Computed values

formula	symmetry	theory	result
monoclinic Pt3CoGeSi3	Pm	PET-OMat-S (machine-learned potential)	lowest zone-center optical phonon frequency (negative if imaginary) 57.02 cm⁻¹
orthorhombic LiNiP	Pnma	PET-OMat-S (machine-learned potential)	lowest zone-center optical phonon frequency (negative if imaginary) 124.2 cm⁻¹
rhombohedral Ta5Ti2C6Si	R3m	SevenNet-l3i5 (machine-learned potential)	lowest zone-center optical phonon frequency (negative if imaginary) 49.67 cm⁻¹
tetragonal Th2BiN2	I4/mmm	DFT-PBEsol	lowest zone-center optical phonon frequency (negative if imaginary) 56.29 cm⁻¹
monoclinic Ga3NPAs	Cm	MACE-MPA-0 (machine-learned potential)	lowest zone-center optical phonon frequency (negative if imaginary) 63.55 cm⁻¹
orthorhombic Sc2InBN4	Cmmm	PET-OMat-S (machine-learned potential)	lowest zone-center optical phonon frequency (negative if imaginary) -620.0 cm⁻¹
Hg2SSe	Cm	SevenNet-0 (machine-learned potential)	lowest zone-center optical phonon frequency (negative if imaginary) 17.13 cm⁻¹
monoclinic KH2PO3S	Cm	DFT-PBEsol	lowest zone-center optical phonon frequency (negative if imaginary) 82.94 cm⁻¹; average ε∞ 2.797; polarization-averaged long-wavelength refractive index 1.672